First-principles data

[r²SCAN] orthorhombic Nb2Ni3S8 (Pbam) (remark: without LO-TO splitting): top optical phonon = 425 cm-1
[r²SCAN] monoclinic AgAl(SO4)2 (C2/m) (remark: without LO-TO splitting): top optical phonon = 1291 cm-1